{"formula": "tetragonal Ba5Mg4Ga", "sg": "P4/mmm", "xc": "PBEsol", "bulk modulus [GPa]": 19}
{"formula": "orthorhombic ordered MgSe0.5S0.5", "sg": "Fmm2", "xc": "r²SCAN", "bulk modulus [GPa]": 40}